Calculated properties

We ran DFT-LDA on the (101) surface plane of yttrium antimonide Y2Sb [P4/nmm] (11.7 Å thick film) (remark: doubtful: it includes the strain energy of another functional's geometry) and found that its surface energy is 1.41 J/m2.
When the (100) surface of FeCo4Ge [C2/m] (14.9 Å film) is calculated with SevenNet-l3i5 (machine-learned potential), the surface energy is 2.14 J/m2.
We ran WC on the (001) surface plane of barium bismuth sulfide Ba4Bi2S [C2/m] (8.4 Å thick film) (remark: doubtful: it includes the strain energy of another functional's geometry) and found that its surface energy is 0.48 J/m2.
Experiment gives ZnTe (F-43m) a surface energy of 0.56 J/m² ((110) face, fracture energy, fracture experiments). When the (10-10) surface plane of zinc telluride ZnTe [P6_3mc] (7.4 Å thick film) is calculated with PET-OMat-S+D3(BJ) (machine-learned potential), the surface energy is 0.50 J/m2.
When the (110) surface plane of RuNi4Al5 intermetallic [C2/m] (7.7 Å thick film) is calculated with DFT-LDA (remark: doubtful: it includes the strain energy of another functional's geometry), the surface energy is 2.16 J/m2.
When the (010) surface plane of SrCa2Au intermetallic [Pnma] (14.9 Å thick film) is calculated with TM (remark: doubtful: it includes the strain energy of another functional's geometry), the surface energy is 0.58 J/m2.
When the (11-20) surface plane of Ba2PtGa intermetallic [R3m] (9.0 Å thick film) is calculated with r2SCAN meta-GGA, the surface energy is 0.48 J/m2.
We ran r2SCAN meta-GGA on the (110) surface plane of cesium iridium hydride Cs3IrH6 [Fm-3m] (12.7 Å thick film) and found that its surface energy is 0.32 J/m2.
We ran r2SCAN meta-GGA on the (110) surface plane of Hf5MnFe4 intermetallic [P4/mmm] (8.8 Å thick film) and found that its surface energy is 2.05 J/m2.
We ran MACE-MPA-0 (machine-learned potential) on the (11-20) surface plane of BaPdNiGa intermetallic [R3m] (4.3 Å thick film) and found that its surface energy is 0.81 J/m2.
When the (110) surface plane of Ta2Mo3 intermetallic [P4/mmm] (9.0 Å thick film) is calculated with EAM (force field), the surface energy is 2.15 J/m2.
When the (100) surface plane of barium strontium bismuth fluoride BaSrBiF2 [I4mm] (6.2 Å thick film) is calculated with HSE06 hybrid DFT (remark: doubtful: it includes the strain energy of another functional's geometry), the surface energy is 0.51 J/m2.